Calculated properties

Ni on La's site in hexagonal La2O3 (space group P-3m1) (charge -1, spin 1, about C3v symmetry, nucleus: La with 7 O at 2.37 to 2.86 Å, 3.94 Å from the atom with the most spin, mean of 6 alike) was studied in hybrid DFT (HSE06) (remark: hardly checked against measurements for such a metal; the isotropic part lacks core polarization), where its smallest-magnitude principal value of the ¹³⁹La hyperfine tensor equals 1.85 MHz, its principal ¹³⁹La hyperfine coupling of second-largest magnitude equals 2.15 MHz and its largest-magnitude principal value of the ¹³⁹La hyperfine tensor equals 3.24 MHz.